r2SCAN+U predicts that SrVMoO6 [P1, #1] (at a temperature of 300 K) has a frequency below which heat is carried in 100 nm grains (50%) of 66 cm-1 and a frequency below which heat is carried in 100 nm grains (90%) of 219 cm-1.
r2SCAN predicts that K3ZrIr2O9 [P63/mmc] (at 300 K) has a frequency below which heat is carried in 100 nm grains (50%) of 69 cm-1 and a frequency below which heat is carried in 100 nm grains (90%) of 209 cm-1.
r2SCAN gives Sr2LaCu2GaO7 [Ima2, #46] (at a temperature of 300 K) a frequency below which heat is carried in 100 nm grains (50%) of 73 cm-1 and a frequency below which heat is carried in 100 nm grains (90%) of 411 cm-1.
r2SCAN predicts that MgAs2 [I4_122, #98] (at a temperature of 600 K) has a frequency below which heat is carried in 100 nm grains (50%) of 54 cm-1 and a frequency below which heat is carried in 100 nm grains (90%) of 143 cm-1.
r2SCAN predicts that BaTaSbO6 [P-31c] (at 300 K) has a frequency below which heat is carried in 100 nm grains (50%) of 60 cm-1 and a frequency below which heat is carried in 100 nm grains (90%) of 225 cm-1.
r2SCAN gives Sr6SnO8 [Fm-3m] (at 600 K) a frequency below which heat is carried in 100 nm grains (50%) of 68 cm-1 and a frequency below which heat is carried in 100 nm grains (90%) of 195 cm-1.
r2SCAN+rVV10 gives tin sesquiselenide [Cc, #9] (at a temperature of 300 K) a frequency below which heat is carried in 100 nm grains (50%) of 27 cm-1 and a frequency below which heat is carried in 100 nm grains (90%) of 83 cm-1.
r2SCAN+U predicts that strontium iron niobate [P2_1/c, #14] (at a temperature of 300 K) has a frequency below which heat is carried in 100 nm grains (50%) of 142 cm-1 and a frequency below which heat is carried in 100 nm grains (90%) of 336 cm-1.
r2SCAN gives SrCa2F6 [I4/mmm, #139] (at a temperature of 300 K) a frequency below which heat is carried in 100 nm grains (50%) of 111 cm-1 and a frequency below which heat is carried in 100 nm grains (90%) of 258 cm-1.
r2SCAN predicts that sodium yttrium orthosilicate [Pnma, #62] (at a temperature of 300 K) has a frequency below which heat is carried in 100 nm grains (50%) of 89 cm-1 and a frequency below which heat is carried in 100 nm grains (90%) of 215 cm-1.
r2SCAN gives ScAlTeO6 [P-31c, #163] (at a temperature of 600 K) a frequency below which heat is carried in 100 nm grains (50%) of 116 cm-1 and a frequency below which heat is carried in 100 nm grains (90%) of 311 cm-1.
r2SCAN gives BaBi2Mo4O16 [C2/c] (at 300 K) a frequency below which heat is carried in 100 nm grains (50%) of 41 cm-1 and a frequency below which heat is carried in 100 nm grains (90%) of 295 cm-1.
r2SCAN predicts that LiLuW2O8 [P2/c, #13] (at a temperature of 300 K) has a frequency below which heat is carried in 100 nm grains (50%) of 64 cm-1 and a frequency below which heat is carried in 100 nm grains (90%) of 351 cm-1.
r2SCAN+U predicts that Ba2CrNbO6 [P63/mmc] (at 600 K) has a frequency below which heat is carried in 100 nm grains (50%) of 68 cm-1 and a frequency below which heat is carried in 100 nm grains (90%) of 306 cm-1.
r2SCAN gives NdYbS3 [Cmcm, #63] (at a temperature of 600 K) a frequency below which heat is carried in 100 nm grains (50%) of 60 cm-1 and a frequency below which heat is carried in 100 nm grains (90%) of 142 cm-1.
r2SCAN+U gives Mg14NiMnO16 [Pmmm, #47] (at a temperature of 600 K) a frequency below which heat is carried in 100 nm grains (50%) of 145 cm-1 and a frequency below which heat is carried in 100 nm grains (90%) of 386 cm-1.
r2SCAN predicts that PbCl2-type ThS2 [Pnma] (at 600 K) has a frequency below which heat is carried in 100 nm grains (50%) of 51 cm-1 and a frequency below which heat is carried in 100 nm grains (90%) of 217 cm-1.
r2SCAN+rVV10 predicts that GaGeAsSe [P3m1] (at 600 K) has a frequency below which heat is carried in 100 nm grains (50%) of 65 cm-1 and a frequency below which heat is carried in 100 nm grains (90%) of 116 cm-1.
r2SCAN predicts that SrAl2P2 [P6_3/mmc, #194] (at a temperature of 600 K) has a frequency below which heat is carried in 100 nm grains (50%) of 109 cm-1 and a frequency below which heat is carried in 100 nm grains (90%) of 256 cm-1.
r2SCAN predicts that Zr2TiPd4Sb4 [I-42m, #121] (at a temperature of 300 K) has a frequency below which heat is carried in 100 nm grains (50%) of 58 cm-1 and a frequency below which heat is carried in 100 nm grains (90%) of 127 cm-1.
r2SCAN+rVV10 predicts that BiIn2SbTe4 [P2/m, #10] (at a temperature of 300 K) has a frequency below which heat is carried in 100 nm grains (50%) of 38 cm-1 and a frequency below which heat is carried in 100 nm grains (90%) of 80 cm-1.
r2SCAN+rVV10 gives Gd7CoI12 [P1, #1] (at a temperature of 300 K) a frequency below which heat is carried in 100 nm grains (50%) of 24 cm-1 and a frequency below which heat is carried in 100 nm grains (90%) of 64 cm-1.
r2SCAN+U gives La2CoHfO6 [P21/c] (at 300 K) a frequency below which heat is carried in 100 nm grains (50%) of 62 cm-1 and a frequency below which heat is carried in 100 nm grains (90%) of 220 cm-1.
r2SCAN predicts that Sr2PbZrO6 [P21/c] (at 600 K) has a frequency below which heat is carried in 100 nm grains (50%) of 64 cm-1 and a frequency below which heat is carried in 100 nm grains (90%) of 293 cm-1.